Calculated properties

DFT-PBEsol run on SrPbZrTiO6 (space group Pmm2) finished: formation energy = -2.87 eV atom⁻¹
MACE-MPA-0 (machine-learned potential) run on ordered Ga0.5Al0.5Sb (space group F-43m, no. 216) finished: formation energy = -0.17 eV atom⁻¹
DFT-PBEsol run on O2Sn (space group P3221, no. 154) finished: formation energy = -1.38 eV atom⁻¹ [experiment: O2Sn (tetragonal, P42/mnm): formation enthalpy = -581 kJ/mol (293 K)]
DFT-r2SCAN run on ReSSe3W (space group P3m1, no. 156) (remark: doubtful: it includes the strain energy of another functional's geometry) finished: formation energy = -0.39 eV atom⁻¹
DFT-PBEsol run on TiRu2In (space group P4/mmm) finished: formation energy = -0.38 eV atom⁻¹
DFT-PBEsol run on ordered Cd0.5Zn0.5Se (space group P-4m2, no. 115) finished: formation energy = -0.60 eV atom⁻¹
AM05+SOC run on C2SiW (space group P63mc, no. 186) (remark: doubtful: it includes the strain energy of another functional's geometry) finished: formation energy = 0.37 eV atom⁻¹
RPBE run on Mo2ZrVSe8 (space group P-3m1) (remark: doubtful: it includes the strain energy of another functional's geometry) finished: formation energy = -0.63 eV atom⁻¹
vdW-DF-cx run on C12Li (space group P6/mmm, no. 191) finished: formation energy = 0.08 eV atom⁻¹
DFT-PBEsol run on Al6Nb4Si3Zn3 (space group Pmm2, no. 25) finished: formation energy = -0.37 eV atom⁻¹
rev-vdW-DF2 run on GeInScTe4 (space group R3m, no. 160) finished: formation energy = -0.52 eV atom⁻¹
WC run on AsGaInSb (space group Pmm2, no. 25) finished: formation energy = -0.15 eV atom⁻¹
MACE-MPA-0 (machine-learned potential) run on O6Pb2TaTi (space group Fm-3m, no. 225) finished: formation energy = -2.35 eV atom⁻¹
DFT-PBE run on Cr2Fe10Nd (space group Immm, no. 71) finished: formation energy = 0.04 eV atom⁻¹
DFT-PBE run on La2O5Re (space group P4/n, no. 85) (remark: doubtful: it includes the strain energy of another functional's geometry) finished: formation energy = -2.78 eV atom⁻¹
SevenNet-l3i5 (machine-learned potential) run on Ce2O6Sn (space group P-3m1, no. 164) finished: formation energy = -2.73 eV atom⁻¹